First-principles data

Task: estimate the r2SCAN+D3(BJ)-ATM result for GaMoO4F (P4/nmm, #129) (at 12 GPa).
Answer: V/N 11.9 A^3/atom

Q: What does HSE06 give for Nb2VMn3 (P4/mmm, #123) (+3% biaxial strain in the (110) plane)?
A: The V/N is 13.8 A^3/atom.

Task: estimate the r2SCAN+D3(BJ)-ATM result for anti-CdI2-type Ti2O (P-3m1, #164) (-1% uniaxial strain along [1-100]).
Answer: V/N 11.9 A^3/atom

Q: What does r²SCAN give for In2Ga2P3Bi (Cmm2)?
A: The V/N is 25.6 A^3/atom.